First-principles data

We ran HSE06 on interstitial N in α-Al2O3 (space group R-3c) (charge +2, spin 1/2, about C1 symmetry, nucleus: Al with 6 O at 1.81 to 2.03 Å, 2.55 Å from the atom with the most spin) (remark: a lower, rearranged state exists; the isotropic part lacks core polarization) and found that its smallest-magnitude principal value of the ²⁷Al hyperfine tensor is 24.8 MHz, its ²⁷Al principal hyperfine constant Aii (middle in magnitude) is 25.2 MHz and its principal ²⁷Al hyperfine coupling of largest magnitude is 33.1 MHz.
When a P-on-Al substitution (P_Al) in aluminum nitride (AlN) (charge -1, spin 1/2, about Cs symmetry, nucleus: Al with 4 N at 1.88 to 1.90 Å, 5.03 Å from the atom with the most spin, mean of 2 alike) is calculated with HSE06 (remark: this charge is never the stable one; the isotropic part lacks core polarization), the smallest-magnitude principal value of the ²⁷Al hyperfine tensor is 8.97 MHz, the ²⁷Al principal hyperfine constant Aii (middle in magnitude) is 9.01 MHz and the principal ²⁷Al hyperfine coupling of largest magnitude is 11.0 MHz.
When a N-on-O substitution complexed with an Al-on-Hf substitution (N_O–Al_Hf) in monoclinic hafnium oxide (space group P2_1/c) (charge +3, spin 1/2, on the O site with 3 Hf at a mean 2.08 Å, about C1 symmetry, nucleus: Al with 4 O at 1.81 to 1.89 Å and 1 N at 1.92 Å, part of the defect, 1.92 Å from the atom with the most spin) is calculated with HSE06 (remark: the isotropic part lacks core polarization), the smallest-magnitude principal value of the ²⁷Al hyperfine tensor is 12.6 MHz, the ²⁷Al principal hyperfine constant Aii (middle in magnitude) is 13.2 MHz and the principal ²⁷Al hyperfine coupling of largest magnitude is 24.9 MHz.
When an Al-on-Si substitution complexed with an Al-on-Si substitution (Al_Si–Al_Si) in low quartz (silica) (charge -1, spin 1/2, about C1 symmetry, nucleus: Al with 4 O at 1.70 to 1.82 Å, part of the defect, 1.82 Å from the atom with the most spin) is calculated with HSE06 (remark: the isotropic part lacks core polarization), the smallest-magnitude principal value of the ²⁷Al hyperfine tensor is -22.0 MHz, the ²⁷Al principal hyperfine constant Aii (middle in magnitude) is -25.5 MHz and the principal ²⁷Al hyperfine coupling of largest magnitude is -25.6 MHz.